crystal; symmetry; system; functional; remark; result
C; Fd-3m, cubic; Se_C center, charge -1, spin 1/2, about Cs symmetry, nucleus: C with 3 C at 1.51 to 1.52 Å and 1 Se at 1.87 Å, 1.87 Å from the atom with the most spin, the lower in isotropic coupling's size of 2 such; PBEsol on HSE06 geometries; "this charge is never the stable one; probably depends on the cell's size"; "¹³C Fermi contact term a 109 MHz; b(¹³C) (where A∥ = a + 2b) 5.57 MHz; spin density integrated over the atom's Voronoi cell 0.063 electrons"
4H-CSi; P6_3mc, hexagonal; O_C-Mg_Si associate, 4H polytype, charge -1, spin 1/2, on the hexagonal site of C and the quasi-cubic site of Si, about Cs symmetry, nucleus: C with 4 Si at 1.88 to 1.90 Å, 3.57 Å from the atom with the most spin; r2SCAN on HSE06 geometries; in a test radical the isotropic part was over 25% off the all-electron value; "¹³C Fermi contact term a 14.8 MHz; b(¹³C) (where A∥ = a + 2b) 0.24 MHz"